First-principles data

Q: What does r2SCAN+rVV10//rev-vdW-DF2 give for the CH3CHNCH3* → CH3CNCH3* + H* step on a θ-CuAl2(101) slab with mixed Al/Cu termination (remark: the same calculation in rev-vdW-DF2 missed its lab check)?
A: The Ea from the adsorbed reactant is 0.93 eV and the apparent activation energy relative to the gas-phase reactant is -0.58 eV.

Q: What does optB88-vdW//rev-vdW-DF2 give for SiH3CH3* → SiH2CH3* + H* on I-precovered, Si-terminated NbSi2(10-12) (5.2 I/nm²) (1.53 nm² cell) (remark: the same calculation in rev-vdW-DF2 missed its lab check on clean surfaces' barriers; the surface itself rearranges; an adsorbed state may be short-lived; the layer rearranges into a higher form than its reference, and a lower one may exist)?
A: The Ea from the adsorbed reactant is 0.21 eV.

Task: estimate the optB88-vdW//rev-vdW-DF2 result for the elementary step Si2H6* → 2 SiH3* on a tetragonal MoSi2(112) slab with Si termination and 4.8 Cl/nm² preadsorbed (1.24 nm² cell) (remark: the same calculation in rev-vdW-DF2 missed its lab check on clean surfaces' barriers; the surface itself rearranges; the layer rearranges into a higher form than its reference, and a lower one may exist; DFT didn't follow the whole path; further bonds break past the saddle).
Answer: Ea from the adsorbed reactant 1.14 eV, ETS − E(separately adsorbed products) 1.57 eV, apparent activation energy relative to the gas-phase reactant 0.69 eV and transition-state destabilization relative to the clean surface, both energies referenced to the gas (positive = less stable) 0.49 eV

Task: estimate the r2SCAN+rVV10//rev-vdW-DF2 result for H2* dissociation to 2 H* on CoAl(110) (Al/Co termination, 7.7 CH3/nm² precoverage) (0.91 nm² cell) (remark: the same calculation in rev-vdW-DF2 missed its lab check on clean surfaces' barriers; it may split as it lands; the slab's lower magnetic state isn't used).
Answer: Ea from the adsorbed reactant 1.14 eV

Q: What does RPBE//rev-vdW-DF2 give for the reaction Al(N(CH3)2)* → Al* + N(CH3)2* on Al/Cu-terminated η2-CuAl(001) (axes b < c < a)?
A: The Ea from the adsorbed reactant is 0.81 eV.

Task: estimate the optB88-vdW//rev-vdW-DF2 result for CH3OH* → CH2OH* + H* on Rh(111) already carrying 11.9 × 10¹⁴ F adatoms/cm² (1.01 nm² cell) (remark: the same calculation in rev-vdW-DF2 missed its lab check on clean surfaces' barriers; the barrier may be too high, as the path starts above the reactants' lowest state; only an estimate, as no saddle converged).
Answer: Ea from the adsorbed reactant 1.65 eV

Task: estimate the RPBE//rev-vdW-DF2 result for CH3OH* → CH3* + OH* on the Ru(0001) surface with 1.3 PhEt nm⁻² preadsorbed (1.59 nm² cell, PhEt: ethylbenzene) (remark: only an estimate, as no saddle converged).
Answer: Ea from the adsorbed reactant 1.32 eV, ETS − E(separately adsorbed products) 1.79 eV and apparent activation energy relative to the gas-phase reactant 1.35 eV

Task: estimate the RPBE//rev-vdW-DF2 result for the reaction CH2CHCCCHCHC* → CHCHCCCHCHC* + H* on Ir(100).
Answer: Ea from the adsorbed reactant 0.42 eV